DFT results

r2SCAN ΔSCF on r2SCAN+rVV10 geometries gives a surface Ni atom (bonded to 4 Si, and to C and Co of the adsorbate; 0.1 Å above the adsorbate-free surface's top heavy atom) beside intact adsorbed CoCp(CO)2 on bare NiSi(010), in the setting Pnma, whose b is the shortest axis (coverage 0.89 per nm²) (remark: its lab check passed, but had no case like this; the thin slab distorts; the surface is metastable, as it has a lower form; partly dissociated, with a bond stretched by over 18%; its calibration, in a metal, may not carry over) a Ni 2p3/2 BE (vs. E_F, one-point calibration to experiment) of 853.05 eV.
r2SCAN ΔSCF on r2SCAN+rVV10 geometries predicts that a surface Ni atom (bonded to 2 H and 9 Ni; 0.1 Å above the adsorbate-free surface's top heavy atom) beside the adsorbed product of the step H2 → H* + H* (H2 dissociates at a bond to H) on clean (111) surface of nickel (coverage 1.20 per nm²) (remark: its calibration, in a metal, may not carry over; the product may have lower forms; about the mean of a spin-split line) has a Ni 2p3/2 BE (vs. E_F, one-point calibration to experiment) of 852.08 eV.